Simulation summary

Calculations on PbZnS₂ (P3m1) with MACE-MPA-0 (machine-learned potential) yield an elastic constant C11 of 60.99 GPa, an elastic constant C12 of 25.43 GPa, an elastic constant C13 of 20.49 GPa, an elastic constant C33 of 63.75 GPa and an elastic constant C44 of -8.59 GPa.